DFT results

When Pm-3m YZn(100) on Pnma Sb2S3(100) is calculated with r²SCAN+rVV10 with HSE06 band edges (remark: this method failed a lab check: a barrier's change between two metals on one substrate), the Φ_Bn is 0.527 eV and the Φ_Bp is 1.26 eV.
When tetragonal germanium dioxide (100) deposited on barium zirconate (100) is calculated with r²SCAN+rVV10 with HSE06 band edges, the valence band discontinuity ΔE_v (positive if higher in GeO2) is -0.147 eV and the conduction band discontinuity ΔE_c (positive if higher in GeO2) is -1.08 eV.
We ran r²SCAN+rVV10 on P4/nmm CaHBr(001) on Fm-3m HfO2(110) and found that its work of interfacial separation is 0.332 J/m2, its shortest interfacial contact distance is 3.08 Å and its interfacial dipole energy is -0.315 eV.
When selenium dioxide (100) deposited on rhombohedral alumina(11-23) is calculated with r²SCAN+rVV10 with HSE06 band edges, the valence band discontinuity ΔE_v (positive if higher in SeO2) is -3.25 eV and the conduction band discontinuity ΔE_c (positive if higher in SeO2) is -6.43 eV.